Simulation summary

When the gas-phase dissociative ionization e⁻ + ReO2Me → ReO2 + CH3⁺ + 2 e⁻ is calculated with r²SCAN-D4//ωB97X-D3(BJ) (remark: not checked against measurements), the thermochemical onset at 0 K is 13.43 eV.

When the gas-phase dissociative electron attachment e⁻ + PMe2(NEt2) → PMe(NEt2)⁻ + CH3 is calculated with ωB97M-V//ωB97X-D3(BJ) (remark: not checked against measurements), the thermochemical onset at 0 K is 2.44 eV.

When the gas-phase dissociative ionization e⁻ + ZnMe(hmds) → ZnMe + hmds⁺ (rearranged) + 2 e⁻ (hmds: bis(trimethylsilyl)amido) is calculated with ωB97M-V//ωB97X-D3(BJ) (remark: not checked against measurements), the thermochemical onset at 0 K is 9.64 eV.

We ran ωB97M-V//ωB97X-D3(BJ) on the gas-phase dissociative electron attachment e⁻ + AsH(OMe) → As(OMe)⁻ + H (remark: not checked against measurements) and found that its thermochemical onset at 0 K is 1.96 eV.

When the gas-phase dissociative electron attachment e⁻ + Hdmae → dmae + H⁻ (parent molecule: 2-dimethylaminoethanol, dmae: 2-dimethylaminoethoxyl radical) is calculated with r²SCAN-D4//ωB97X-D3(BJ) (remark: not checked against measurements), the thermochemical onset at 0 K is 3.33 eV.

When the gas-phase dissociative ionization e⁻ + Et2S2 → CH3CH2SS⁺ + C2H5 + 2 e⁻ (parent molecule: diethyl disulfide) is calculated with PBE0-D3(BJ)//ωB97X-D3(BJ) (remark: not checked against measurements), the thermochemical onset at 0 K is 10.89 eV.

When the gas-phase dissociative ionization e⁻ + BH2(NMe3) → BH2 + NMe3⁺ + 2 e⁻ is calculated with PBE0-D3(BJ)//ωB97X-D3(BJ) (remark: not checked against measurements), the thermochemical onset at 0 K is 9.31 eV.

When the gas-phase ion-pair formation e⁻ + NHSiMe3 → (CH3)2SiNH⁺ + CH3⁻ + e⁻ (parent molecule: trimethylsilylaminyl radical) is calculated with r²SCAN-D4//ωB97X-D3(BJ) (remark: not checked against measurements), the thermochemical onset at 0 K is 9.99 eV.

We ran B2GP-PLYP-D3(BJ)//ωB97X-D3(BJ) on gas-phase negative ion formation via e⁻ + MoO2Br2 → MoO2Br⁻ + Br (remark: not checked against measurements; a ground state's spin is unsure) and found that its thermochemical onset at 0 K is 1.47 eV.

We ran ωB97M-V//ωB97X-D3(BJ) on the ionizing electron–Fe(O2CH)2 collision in the gas phase that yields the Fe(O2CH) cation, a neutral O2CH fragment and 2 free electrons (remark: not checked against measurements) and found that its thermochemical onset at 0 K is 12.40 eV.

When the gas-phase dissociative electron attachment e⁻ + SiMe3(NCO) → SiMe2(NCO)⁻ + CH3 is calculated with r²SCAN-D4//ωB97X-D3(BJ) (remark: not checked against measurements), the thermochemical onset at 0 K is 2.34 eV.

When the gas-phase dissociative electron attachment e⁻ + RhCp(CNMe) → RhCp + CNMe⁻ (as loosely held pieces) (CNMe: methyl isocyanide) is calculated with PBE0-D3(BJ)//ωB97X-D3(BJ) (remark: not checked against measurements; a ground state's spin is unsure), the thermochemical onset at 0 K is 2.31 eV.

When dissociative electron attachment to gas-phase SiOF2 yielding O⁻ and SiF2 is calculated with ωB97M-V//ωB97X-D3(BJ) (remark: not checked against measurements), the thermochemical onset at 0 K is 3.62 eV.

We ran r²SCAN-D4//ωB97X-D3(BJ) on the electron-induced dipolar dissociation of gaseous SiF3(OH) into F⁻ and SiF2(OH)⁺ (remark: not checked against measurements) and found that its thermochemical onset at 0 K is 11.92 eV.

When the gas-phase dissociative electron attachment e⁻ + GaMe2(PH3) → GaMe2⁻ + PH3 is calculated with r²SCAN-D4//ωB97X-D3(BJ) (remark: not checked against measurements), the thermochemical onset at 0 K is -0.49 eV.

We ran r²SCAN-D4//ωB97X-D3(BJ) on the ionizing electron–ZrCl4(NH3) collision in the gas phase that yields the ZrCl4 cation, a neutral NH3 fragment and 2 free electrons (remark: not checked against measurements) and found that its thermochemical onset at 0 K is 11.98 eV.